Simulation summary

Zr₂Fe₂Ir₂GaAl (P4̄m2, No. 115) by r²SCAN => λ at the reflectance dip 630 nm, R_min at the reflectivity dip 40 %
CoPdIn₂ intermetallic (P4/mmm, No. 123) by r²SCAN => λ at the reflectance dip 690 nm, R_min at the reflectivity dip 41 %
Hf5Rh6Au (Immm) by r²SCAN => λ at the reflectance dip 530 nm, R_min at the reflectivity dip 41 %
francium niobium telluride FrNbTe₃ (P6₃mc, No. 186) by r2SCAN+rVV10 => λ at the reflectance dip 510 nm, R_min at the reflectivity dip 23 %
calcium yttrium sulfide Ca₃YS₄ (Cmmm, No. 65) by r²SCAN => λ at the reflectance dip 670 nm, R_min at the reflectivity dip 2 %
BaIr2Ge2 (I4/mmm) by r²SCAN => λ at the reflectance dip 400 nm, R_min at the reflectivity dip 36 %
lanthanum niobium iridium germanide La₂NbIr₄Ge₃ (P4̄m2, No. 115) by r²SCAN => λ at the reflectance dip 660 nm, R_min at the reflectivity dip 42 %
Sc₄Ru₅Sn intermetallic (P4/mmm, No. 123) by r²SCAN => λ at the reflectance dip 650 nm, R_min at the reflectivity dip 33 %
Ca5LaAu6 (Cmmm) by r²SCAN => λ at the reflectance dip 490 nm, R_min at the reflectivity dip 21 %
Ta₁₃W₃ intermetallic (Amm2, No. 38) by r²SCAN => λ at the reflectance dip 570 nm, R_min at the reflectivity dip 44 %
ordered LaIn₀.₂Al₀.₈ (P4/mmm, No. 123) by r²SCAN => λ at the reflectance dip 580 nm, R_min at the reflectivity dip 54 %
Mg₂Ni₃Sn₂ intermetallic (R3m, No. 160) by r²SCAN => λ at the reflectance dip 480 nm, R_min at the reflectivity dip 32 %
LaScAl₆ intermetallic (P6̄m2, No. 187) by r²SCAN => λ at the reflectance dip 720 nm, R_min at the reflectivity dip 60 %
scandium hafnium germanide ScHfGe (P4/nmm, No. 129) by r²SCAN => λ at the reflectance dip 690 nm, R_min at the reflectivity dip 45 %
Hf₄AlC₂Sb (P6̄m2, No. 187) by r²SCAN => λ at the reflectance dip 400 nm, R_min at the reflectivity dip 37 %
YRu4P3 (P4/mmm) by r²SCAN => λ at the reflectance dip 680 nm, R_min at the reflectivity dip 41 %